DFT results

AlYMg in No. 194, (10-10) surface, 17.4 Å thick layer | r²SCAN+SOC (remark: doubtful: it includes the strain energy of another functional's geometry) | surface energy 1.49 J/m2
Sn3AgPd5 in No. 193, (11-20) surface, 7.9 Å thick layer | HSE12s | theoretical band gap 0.00 eV
SnGe6STe6 in No. 8, neutral vacant Te site (Va_Te) (site 5 of 6), 42-site supercell | HSE06 hybrid DFT | theoretical gap between filled and empty levels 0.000 eV
La2MgGeO6 in No. 148, Sb-on-Ge substitution (Sb_Ge), substitution level 1/7 | r²SCAN+rVV10 | net spin moment of the cell 1 μB | largest spin moment on one atom 0.217 μB
RbKAsOF5 in No. 44 | r2SCAN meta-GGA | shear modulus (Hill average) 9.19 GPa | Young's modulus (Hill average) 24.25 GPa | energy of mixing from Rb2AsOF5 and K2AsOF5 in the I4mm structure 4.145 meV/atom | Poisson's ratio (Hill average) 0.319 | longitudinal speed of sound in a polycrystal 3.142 km/s | transverse speed of sound in a polycrystal 1.620 km/s
FeTeSe in No. 10, neutral vacant Se site (Va_Se), 24-site supercell | EV93 (remark: doubtful: the moment doesn't fit the electron count, so bands are partly filled on this k-mesh) | net spin moment of the cell 5.681 μB | largest spin moment on one atom 2.162 μB
GaOsNbMg in No. 216, neutral Nb-on-Mg antisite defect (Nb_Mg), 32-site supercell | PBEsol+SOC (remark: doubtful) | net spin moment of the cell 0.015 μB | largest spin moment on one atom 0.006 μB
In4PdY5 in No. 123 | DFT-LDA (remark: doubtful: it includes the strain energy of another functional's geometry) | energy of formation -0.63 eV/atom